Calculated properties

When the YCu5/3C-SiC(110) metal-semiconductor junction is calculated with r2SCAN, the interfacial energy γ is 1.66 J m-2.

When CoSi on CdTe(110) is calculated with r2SCAN, the interfacial energy γ is 1.78 J m-2.

We ran r2SCAN on the RuB2/4H-SiC(0001) metal-semiconductor junction and found that its interfacial energy γ is 1.77 J m-2.

When the Y5Si3/Si(001) metal-semiconductor junction, with interfacial O is calculated with r2SCAN, the interfacial energy γ is -0.91 J m-2.

When TaSi2 on diamond(111) is calculated with r2SCAN, the interfacial energy γ is 3.02 J m-2.

When TiSb on Si(001) is calculated with r2SCAN, the interfacial energy γ is 0.75 J m-2.

We ran r2SCAN on Zr2Ag on InAs(001) and found that its interfacial energy γ is -0.81 J m-2.

When the CoSi2/Si(110) metal-semiconductor junction, with interfacial Sc is calculated with r2SCAN, the interfacial energy γ is 0.58 J m-2.

When the EuSi2/Si(001) metal-semiconductor junction, with interfacial P is calculated with r2SCAN, the interfacial energy γ is 0.94 J m-2.

When the In/GaP(001) metal-semiconductor junction is calculated with r2SCAN, the interfacial energy γ is 0.34 J m-2.

We ran r2SCAN on TiIr on β-Ga2O3(010) and found that its interfacial energy γ is -1.32 J m-2.

When the HfSi2/InAlP2(001) metal-semiconductor junction is calculated with r2SCAN, the interfacial energy γ is -0.37 J m-2.